DFT results

compound  case  method  remark  highest temperature of the ALD window (scanned from 50 to 400 °C) [°C]
Ru-on-Ru(0001) thermal ALD (Ru(η4-C4H6)(PhEt) → O2 → NH3)  doses: 10 Pa for 2 s then 100 Pa for 10 s then 100 Pa for 10 s, with 5 s purges, PhEt: ethylbenzene  a mean-field microkinetic model on rev-vdW-DF2 (worse than guessing on published processes)  this model missed its lab check; the precursor already loosens a ligand as it lands; the model has no sink for the precursor's carbon, so any that stays limits growth; no sign that the precursor is stable; rests on which adsorbates are assumed to crowd each other; the precursor may go on decomposing, so the real window may end far lower; the film may be impure  400
thermal ALD cycle Rh(CH2CHCH2)(CO)2/purge/O2/purge/CH3OH/purge for Rh growth on Rh(111)  doses: 10 Pa for 2 s then 100 Pa for 10 s then 100 Pa for 10 s, with 5 s purges  a mean-field microkinetic model on optB88-vdW//rev-vdW-DF2 (worse than guessing on published processes)  this model missed its lab check; the model has no sink for the precursor's carbon, so any that stays limits growth; no sign that the precursor is stable  225
thermal ALD of Ir on Ir(211) from Ir(CH2CHCH2)3, then H2  doses: 10 Pa for 2 s then 100 Pa for 10 s, with 5 s purges  a mean-field microkinetic model on r2SCAN+rVV10//rev-vdW-DF2 (worse than guessing on published processes)  this model missed its lab check; every site acts as a step edge in the model; the precursor already loosens a ligand as it lands; the model has no sink for the precursor's carbon, so any that stays limits growth; no sign that the precursor is stable; near this end, growth that counts as self-limited may still rise with the dose  350